Computed values

* Gd2Y2O4TeCl2 [I4/mmm]: r2SCAN bulk modulus K 85 GPa
* Cs<sub>3</sub>MoO<sub>4</sub> [P-1]: r2SCAN+U (remark: the magnetic order is undecided) site magnetic moment (max.) 0.46 Bohr magnetons, magnetization 0.06 T, min(E<sub>non</sub>-FM) − E<sub>FM</sub> 0.0 meV per magnetic atom